DFT results

Formula	Case	Functional	Remark	Result
non-crystalline InGaZnO4 formed by cooling at 3 kelvin per picosecond	O atom (bonded to 3 In and 1 Ga; 3.91 Å from the defect) at an O vacancy holding one H (charge -1; as H on metal; the missing O was bonded to 3 In; nearest metals In at 1.6 Å, In at 2.1 Å, In at 2.2 Å, Ga at 2.9 Å and Ga at 3.5 Å)	r2SCAN meta-GGA	such values missed their lab check; a learned potential made the glass; metals trap two of the electrons, and in HSE06 such forms are almost never as stable as charge +1	NQCC C_Q for ¹⁷O -1.87 MHz; asymmetry parameter of the nuclear quadrupole interaction 0.59
amorphous In-Ga-Zn oxide (In:Ga:Zn = 3:1:2)	O atom (bonded to 3 In and 1 Zn; 3.11 Å from the defect) at an O vacancy holding one H (charge +1; as H on metal; the missing O was bonded to 2 In and 1 Ga; nearest metals In at 2.0 Å, In at 2.4 Å, Ga at 2.4 Å, Ga at 3.2 Å and Zn at 3.5 Å)	LAK on r²SCAN geometries	such values missed their lab check; a learned potential made the glass	NQCC C_Q for ¹⁷O 3.89 MHz